First-principles data

mBJ gives an In dopant on a Pb site in matlockite PbFCl (12.5% In-doped, under -1.5% (001) epitaxial strain) a net spin magnetisation per cell of 1 μ_B and a highest spin magnetic moment among all atomic sites of 0.604 μ_B.